trigonal Sc₃As₂Te (P3̄m1) was studied in r2SCAN+rVV10, where its ΔEf equals -1.57 eV/atom. Within r2SCAN+rVV10, orthorhombic ScInS₂Cl₂ (Pmm2) is found to have a magnetic moment per atom of 0.00 μ_B/atom. Within r2SCAN, for the best-conducting or the mean polarisation, Na3SbF2 (P-3m1) (wavelength: 633, thickness: 10) is found to have an Epl of the lowest plasmon mode (best-conducting or average polarization) of 1.89 eV and a photon energy at which the interband ε2 reaches 1 for the best-conducting or the mean polarization of 1.89 eV. Within r2SCAN+rVV10, tetragonal PdP₄S₅ (P4₂/mnm) is found to have a density ρ of 2.62 g/cm³, a formation energy with respect to competing phases of 40 meV atom⁻¹ and an E_coh of 3.67 eV/atom. trigonal magnesium platinum zinc germanide (Mg₃Pt₃ZnGe₃) (P3m1) was studied in r2SCAN, where its magnetic moment per atom equals 0.00 μ_B/atom. Experimentally, UO2Br2 (phase not stated) has a formation enthalpy of -1137.4 kJ/mol (298.15 K, solution calorimetry). UO2Br2 (Cmmm) was studied in r2SCAN+rVV10, where its ΔEf equals -2.29 eV/atom. scheelite-type CaZnF₄ was studied in r2SCAN, where its modulus of rigidity (G) equals 18 GPa and its E equals 49 GPa. Within PBEsol, Reuss's bound at 300 K, La3Th5P8 (R-3m) is found to have a PBEsol-calculated K_Reuss at 300 K of 101.4 GPa.